Task: estimate the SevenNet-l3i5 (machine-learned potential) result for a neutral Pt monovacancy in CaPt4Si2 in P4_2/mnm (relative to the pure elements, supercell of 28 atoms).
Answer: formation energy 1.40 eV

Q: What does PET-MAD-S 1.6 (machine-learned potential) give for a neutral Zr vacancy (next to 3 C and 3 N) in HfZrCN in P3m1 (32-atom cell, from the pure elements)?
A: The formation energy is 6.47 eV.

Q: What does MACE-MPA-0 (machine-learned potential) give for a neutral Si monovacancy (next to 1 Ge and 3 Si) in GeSi2 in Pmna (supercell size: 24 atoms, chemical potential limit: Si-rich)?
A: The formation energy is 1.89 eV.

Q: What does DFT (PBEsol) give for a neutral Pt monovacancy in Pt2Pd3Cu in P4/mmm (relative to the pure elements, supercell of 54 atoms)?
A: The formation energy is 1.48 eV.